the first transition state in the aqueous cleavage of the Si-O bond of Si(OH)2F-OSi(OH)3 (a cluster model of SiO2) by F⁻, 3 further explicit waters, etchant at 1 mol/L, associative path; at this point: Si-F forms by ωB97M-V/SMD//B3LYP-D4 -> Wiberg bond index of the Si–O bond to the leaving group 0.70, charge of the central Si in Knizia's intrinsic atomic orbital scheme 1.96 e, IAO partial charge of the leaving oxygen atom -1.03 e, Wiberg index of the developing Si···F bond 0.22
V_Ge in free-standing single-layer GeS, puckered structure by r²SCAN+rVV10 -> favored charge state with the Fermi energy at the gap centre 0.00 e
2H-WSe2 (space group P63/mmc), Re on W's site by hybrid DFT (HSE06) (remark: spin-orbit coupling matters here, and is left out; less sure for a partly filled d or f shell; a charge may not be stable) -> acceptor ionization energy (1-/0) 1.43 eV, E_c − ε(1-/0) 0.08 eV
third intermediate in the aqueous oxidation of the Ga-P bond of Ga(OH)2(H2O)-PH2 (a cluster model of GaP) by Cl2, 3 further explicit waters, etchant at 1 mol/L, multistep oxidation; at this point: with the bond whole and a new group other than water on the metal after the oxidant has split by B3LYP-D4/C-PCM -> length of the Ga–P bond to the leaving group 2.464 angstrom, new Ga–Cl bond length 2.458 angstrom, entering group–reaction centre–leaving group bond angle 73 degrees
gas-phase ion-pair formation e⁻ + RhCp(CO)(CNMe) → RhCp(CNMe)⁻ + CO⁺ + e⁻, CNMe: methyl isocyanide by r²SCAN-D4//ωB97X-D3(BJ) (remark: not checked against measurements) -> minimum energy thermochemically required for the reaction at 0 K 15.17 eV
layered hexagonal phase of Al0.67Sc0.33N with a gallium cation fraction of 8.33%, constrained to stay flat, clamped to the wurtzite phase's (0001) plane at +3% biaxial strain, one quasi-random Al28Sc16Ga4N48 cell by DFT (LDA) (remark: not checked against measurements) -> energy difference from the wurtzite film, E − E_film(wurtzite) 44.7 meV per formula unit
normal spinel MgAl2O4, Ga atom occupying a Mg lattice site by hybrid DFT (HSE06) (remark: a lower state may be missing; a charge may not be stable; the host's gap may be too narrow; this method missed its lab check) -> ε(0/1+) − E_v 6.51 eV, donor ionization energy (0/1+) 0.67 eV, acceptor ionization energy (1-/0) 6.52 eV, E_c − ε(1-/0) 0.66 eV
a-In–Ga–Zn–O with cation ratio In:Ga:Zn = 2:1:1, O atom (bonded to 2 In and 1 Ga at 1.85 to 2.13 Å), defect-free, quenched sample 2 by DFT (r2SCAN) (remark: such values missed their lab check; a learned potential made the glass) -> ¹⁷O quadrupole coupling constant (C_Q) 3.57 MHz, EFG asymmetry parameter η 0.57
gas-phase dissociation c-C3F6O → C3F5O (SMILES FC(F)(F)[C]1OC1(F)F) + F, parent molecule: hexafluoropropylene oxide by r²SCAN-D4//ωB97X-D3(BJ) (remark: not checked against measurements) -> bond cleavage energy at 0 K 4.92 eV
MoSi2 (space group #139), Ni diffusing by the vacancy mechanism, on Si's site, paired with a vacancy of Si by RPBE on r²SCAN geometries (remark: the same calculation in r2SCAN missed its lab check; may not be converged with the cell's size) -> activation energy for diffusion with a frozen-in vacancy concentration 0.75 eV
ZrO2:Y (6.25 cat%) in the monoclinic P21/c phase with compensating V_O on 1.56% of sites, stress-free, one quasi-random Zr30Y2O63 cell by r²SCAN+rVV10 -> effective coordination of Y atoms 6.8, average bond distance of Y to its bonded neighbors 2.270 angstrom, effective coordination of Zr atoms 6.6, average bond distance of Zr to its bonded neighbors 2.139 angstrom, effective coordination of O atoms 3.4, average bond distance of O to its bonded neighbors 2.145 angstrom
nitrogen incorporated in place of oxygen in an amorphous In-Ga-O network (In-to-Ga ratio of 1 to 1), at an O site originally bonded to Ga at 1.89 Å, Ga at 1.92 Å, In at 2.16 Å, Ga at 2.20 Å by hybrid DFT (HSE06) (remark: a learned potential made the glass; not checked against measurements, and a related check on crystals missed; one site in one model; includes a lasting rearrangement of the glass) -> ε(1-/1+) − E_v 1.87 eV
gaseous Al(MeCp)Me2, name: dimethyl(methylcyclopentadienyl)aluminium by r²SCAN-D4//ωB97X-D3(BJ) (remark: not checked against measurements; the ion is at best metastable) -> adiabatic EA (anion rearranges during geometry optimization) 0.13 eV, E(neutral) − E(anion) at the rearranged anion geometry 1.19 eV
gaseous GeMeBr, name: bromo(methyl)germanium by binary-encounter-Bethe (BEB) theory on Hartree-Fock orbitals with an ωB97M-V threshold (remark: not checked against measurements) -> rate coefficient for ionization by electron impact (Maxwell–Boltzmann distribution, k_BT_e = 2 eV) 4.8e-16 m³/s, rate coefficient for ionization by electron impact (Maxwell–Boltzmann distribution, k_BT_e = 3 eV) 3.5e-15 m³/s, rate coefficient for ionization by electron impact (Maxwell–Boltzmann distribution, k_BT_e = 5 eV) 2e-14 m³/s, rate coefficient for ionization by electron impact (Maxwell–Boltzmann distribution, k_BT_e = 10 eV) 9e-14 m³/s
the gas-phase dissociative electron attachment e⁻ + NClBr2 → NClBr + Br⁻ by PBE0-D3(BJ)//ωB97X-D3(BJ) (remark: not checked against measurements) -> minimum energy thermochemically required for the reaction at 0 K -2.26 eV
clean (001) surface of germanium with 2×1 periodicity, reaction C (adatom) + Ge (top layer) → C (top layer) + Ge (adatom) (incorporation of an adatom), 2.56 nm² cell by r²SCAN+rVV10 (remark: includes a rearrangement of the surface) -> avg. C-host bond distance (top-layer site) 2.05 angstrom